First-principles data

4-layer GaS with AbbA BccB CaaC BccB stacking, site order: bottom to top, uppercase = anion
functional: LDA
remark: not checked against measurements
interlayer gap d between layers 1 and 2 from the bottom, measured between facing atomic planes: 3.016 angstrom
interlayer gap d between layers 2 and 3 from the bottom, measured between facing atomic planes: 3.013 angstrom
interlayer gap d between layers 3 and 4 from the bottom, measured between facing atomic planes: 3.016 angstrom